Simulation summary

| crystal | system | method | remark | C_Q(¹⁷O) [MHz] | asymmetry parameter of the nuclear quadrupole interaction |
|---|---|---|---|---|---|
| amorphous InGaZnO4 quenched at 3 K/ps | O atom (bonded to 1 Ga and 2 Zn; to 1 Ga and 3 Zn without the defect; 1.70 Å from the defect) at interstitial H (charge +1; as a hydroxyl; nearest metals Zn at 2.5 Å, In at 2.6 Å, Ga at 2.9 Å, Zn at 2.9 Å and Zn at 3.1 Å) | DFT-r2SCAN | such values missed their lab check; a learned potential made the glass; includes a lasting rearrangement of the glass | 3.18 | 0.49 |